Simulation summary

GW (G0W0 from r2SCAN) gives BeCu₂GeTe₄ (space group I4̄) a computed bandgap of 0.58 eV.
HISS predicts that Zr₂GaC (space group R3̄m) has a computed bandgap of 0.00 eV.